Computed values

| crystal | symmetry | case | theory | remark | result |
|---|---|---|---|---|---|
| YSc2In3Se6 | C2/m | - | DFT (LDA) | doubtful: the gap is so narrow that the bands may be inverted | mean electron mass 0.72 m_e |
| Sn₅S₃Se₂ | C2/m | - | PET-OMAD-S (machine-learned potential) | - | volume 24.7 Å³/atom |
| CdHg₃Te₄ | I-42m | - | DFT-r2SCAN | without LO-TO splitting | top optical phonon 147 cm-1 |
| RuRh₃Al₄ | Pmmm | - | OFR2 | - | density of states within about 0.2 eV of the Fermi level 0.171 states/eV per atom |
| Ca₂La₂Ru | P4/mmm | - | optB88-vdW | - | energy of formation -0.13 eV/atom |
| SnGe₃Si₆ | R3m | (0001) biaxial strain, ε = +1.2% | DFT-r2SCAN | - | lattice constant a 4.022 Å; lattice constant c 48.55 Å; density 3.700 g/cm³; mean distance to the nearest neighbour 2.403 Å; shortest distance from Si to its first shell of neighbours 2.347 Å; longest distance from Si to its first shell of neighbours 2.521 Å |
| InGa₃P₃As | R3m | (0001) biaxial strain, ε = -1% | DFT-HSE06 | - | volume 22.0 Å³/atom |
| Sc₄Ru | I4/m | - | r2SCAN+SOC | - | density of states within about 0.2 eV of the Fermi level 1.014 states/eV per atom |
| CsRbNa₂S₂ | P4mm | - | vdW-DF2 | - | elastic constant C13 16.85 GPa; elastic constant C33 31.31 GPa; elastic constant C44 8.27 GPa; Poisson's ratio (Hill average) 0.293; longitudinal speed of sound in a polycrystal 3.475 km/s; transverse speed of sound in a polycrystal 1.879 km/s |
| K4CuP2S8 | P-1 | - | DFT-r2SCAN | without LO-TO splitting | top optical phonon 589 cm-1 |
| Ag₄Au₂TaNbS₈ | P-4m2 | - | DFT-PBEsol | without LO-TO splitting | top optical phonon 389 cm-1 |
| wurtzite-derived Mg₂PN₃ | - | (100) biaxial strain, ε = +1% | PET-MAD-S 1.6 (machine-learned potential) | - | energy relative to the unstrained cell 1.890 meV/atom; mean in-plane stress, positive in tension 2.835 GPa |
| Be₂PN₃ | Cmc2₁ | external pressure of 10 GPa | DFT-r2SCAN | - | volume 7.5 Å³/atom |
| Pb₄GeSe₃Te₂ | R3m | - | DFT-r2SCAN | without LO-TO splitting | top optical phonon 152 cm-1 |
| WMoO₆ | R3m | - | DFT-r2SCAN | - | lowest optical phonon at the zone centre (negative if imaginary) -52.04 cm⁻¹ |
| K2NiCl4 | P4/mmm | - | DFT-PBEsol | - | elastic constant C44 8.34 GPa; Poisson's ratio (Hill average) 0.248; longitudinal speed of sound in a polycrystal 3.358 km/s; transverse speed of sound in a polycrystal 1.943 km/s; elastic Debye temperature 211.9 K |
| Ba₃MoO₆ | C2/m | - | DFT-PBEsol | - | transverse speed of sound in a polycrystal 1.887 km/s; elastic Debye temperature 249.9 K |
| SiGeCl₄ | Pmn2₁ | - | HSE06+D3 | - | density 2.207 g/cm³; mean distance to the nearest neighbour 2.089 Å; lattice constant a 4.084 Å; lattice constant b 6.794 Å; lattice constant c 13.15 Å; mean distance from Si to its 2 nearest neighbours 2.033 Å |
| Ge₄SSeTe₂ | R3m | - | MS2 | - | volume 23.5 Å³/atom |
| HfTa₂CN₂ | I4mm | - | DFT-PBEsol | - | resistivity times mean free path, ρλ (in the basal plane) 5.628 10⁻¹⁶ Ω m²; resistivity times mean free path, ρλ (along c) 42.01 10⁻¹⁶ Ω m²; Poisson's ratio (Hill average) 0.273; longitudinal speed of sound in a polycrystal 6.034 km/s; transverse speed of sound in a polycrystal 3.373 km/s; elastic Debye temperature 502.6 K |
| LaZr₃ | Pmm2 | - | rMS-RPBEl | - | volume 25.9 Å³/atom |
| Pb₅S₂SeTe₂ | C2/m | - | DFT-PBEsol | - | calculated smallest direct gap 0.416 eV |
| ScCoFeGe₂ | I-4m2 | (001) biaxial strain, ε = -0.75% | rMS-RPBEl | - | volume 14.6 Å³/atom |
| CoNi₂Ag | R-3m | - | PET-OMat-S (machine-learned potential) | - | lowest optical phonon at the zone centre (negative if imaginary) 67.74 cm⁻¹ |